DFT results

Crystal  Symmetry  Theory  Result
CoGa10  P4/mmm  r2SCAN  mass density 6.79 g/cc; decomposition energy (negative if stable) 145 meV/atom; E_coh 2.93 eV per atom; electronic density of states at the Fermi level N(EF) 0.38 per eV per atom
RbB2F7  Cm  r2SCAN+rVV10  mass density 2.63 g/cc; decomposition energy (negative if stable) 22 meV/atom; E_coh 5.12 eV per atom
WTeO5  P21  r2SCAN+rVV10  mass density 6.26 g/cc; decomposition energy (negative if stable) 35 meV/atom; E_coh 5.37 eV per atom
HfZr2Ti  P-6m2  PBE  mass density 7.80 g/cc; decomposition energy (negative if stable) 44 meV/atom; E_coh 5.98 eV per atom; electronic density of states at the Fermi level N(EF) 0.92 per eV per atom